Computed values

With r2SCAN+rVV10, we obtain for Li1 Mn3 S6 in P-3m1, #164 a formation energy of -0.93 eV per atom. Calculations on spinel disodium molybdate with DFT-HSE06 yield a calculated band gap of 5.98 eV. As measured, it has an optical gap of 4.57 eV (absorption edge from [F(R)hv]^2 plot, UV-Vis diffuse reflectance). With the RPA on the spins' coupling (on r2SCAN+U's orbitals), we obtain for F6 Mo1 Tl2 in P-3m1, #164 (remark: too small to rank the orders) a lead of parallel spins by the RPA of 0.0 meV per magnetic atom. Calculations on Bi6O8S in R-3 with DFT-r2SCAN yield a formation energy of -1.18 eV per atom.